Simulation summary

Compound & Space group & System & Method & Remark & Result \\
\hline
Au$_2$H$_2$SeS & No. 8 & - & PBEsol+D3(BJ) & - & calculated bandgap energy 1.6 eV \\
BSi$_2$As & No. 122 & +0.75% biaxial strain parallel to (001) & r2SCAN meta-GGA & without LO-TO splitting & top zone-centre optical mode 744 cm⁻¹ \\
Sr$_3$SSe$_2$ & No. 71 & - & r2SCAN meta-GGA & - & frequency of the highest optical mode at Γ in the computed cell 214.4 cm⁻¹ \\
Ba2AuAlO4 & P4/mmm & - & rMGGAC & - & average electron effective mass 0.99 m₀ \\
ZrHfTiO & Immm & - & DFT (PBEsol) & - & formation enthalpy -1.5 eV/atom \\
CsZnGaF$_6$ & No. 149 & - & HSE06 hybrid DFT & doubtful: it includes the strain energy of another functional's geometry & formation enthalpy -2.8 eV/atom \\
SrNiSn2Ge & I4mm & - & MACE-MPA-0 (machine-learned potential) & - & elastic constant C$_{44}$ 24.74 GPa; Voigt-Reuss-Hill Poisson ratio ν$_{VRH}$ 0.313; polycrystalline longitudinal sound velocity 3.756 km/s; transverse sound velocity v$_t$ of the polycrystalline aggregate 1.959 km/s; elastic-constant Debye temperature T$_D$ 228.0 K \\
AlSbO$_3$ & No. 160 & - & DFT (PBEsol) & - & mean atomic volume 11 Å^3/atom \\